Calculated properties

We ran PBE+D3(BJ) on a neutral Ga vacancy defect (v_Ga) (site 3 of 6) in Ga6P5As (Cm, no. 8) (36-atom cell, from the pure elements) (remark: doubtful: it includes the strain energy of another functional's geometry) and found that its E_form is 3.01 eV. When neutral antisite Al on the As sublattice (Al_As) (next to 4 Ga) in Ga2AlAs2Sb (P3m1, no. 156) (24-atom cell, from the pure elements) is calculated with PET-MAD-S 1.6 (machine-learned potential), the E_form is 2.34 eV.